Crystal	Symmetry	Case	Functional	Remark	Result
VHfO4	No. 109	ε_[100] = +0.5%, uniaxial	r2SCAN	-	net magnetic moment 0.17 μB per atom
PbZn3S2Se2	Pmm2	-	r2SCAN	-	hole mass (harmonic mean over directions) 0.389 m_e
HfMo5	Cmmm	-	HSE06	-	bulk modulus 245 GPa
Cd3SeTe2	No. 164	-	rev-vdW-DF2	-	density of states within about 0.2 eV of the Fermi level 0.423 states/eV per atom; shear modulus (Hill average) 22.25 GPa; Young's modulus (Hill average) 58.77 GPa; Poisson's ratio (Hill average) 0.321; longitudinal speed of sound in a polycrystal 3.463 km/s; transverse speed of sound in a polycrystal 1.778 km/s
Pd5MnAl4	No. 123	-	SevenNet-l3i5 (machine-learned potential)	not the ground state; doubtful: it relaxed to a cell whose proportions differ from the given one's by over 8%	elastic constant C44 43.53 GPa; Poisson's ratio (Hill average) 0.404; longitudinal speed of sound in a polycrystal 4.661 km/s; transverse speed of sound in a polycrystal 1.871 km/s; elastic Debye temperature 257.7 K
CH8AsN3O4	No. 14	P = 8 GPa	DSH	-	calculated smallest direct gap 7.834 eV
ordered Ba2.5Sr0.5LaIn4	No. 139	+2% equibiaxial strain in (100), other strain components zero	HSE03	-	density of states within about 0.4 eV of the Fermi level 0.607 states/eV per atom; energy relative to the unstrained cell 6.607 meV/atom; mean in-plane stress, positive in tension 1.372 GPa
Si2H2Cl4	P21/c	-	LDA	-	formation energy -0.93 eV per atom
perfluoronaphthalene (C10F8)	-	P = 0.5 GPa	HSE06+D3(BJ)	-	calculated band gap 4.04 eV
ZnCo3Y4	No. 25	(010) plane strained biaxially by -1%	PBEsol	-	calculated band gap 0.00 eV
WMgSe4	No. 13	-	r2SCAN	-	density of states within about 0.4 eV of the Fermi level 0.228 states/eV per atom
MnPdP	P-62m	-	HSE12s	not the ground state	net magnetic moment 1.37 μB per atom